First-principles data

the reaction Rh(Me-amd)(CO)2* → Rh(Me-amd)(CO)* + CO* on Rh(111) precovered with 6.4 CH3 per nm², 1.57 nm² cell, Me-amd: N,N'-dimethylacetamidinate
functional: rev-vdW-DF2
remark: this method missed its lab check on clean surfaces' barriers; the saddle has no imaginary mode on a rigid slab; any barrier to entering the layer is left out
energy of the transition state relative to the gas-phase reactant: -2.37 eV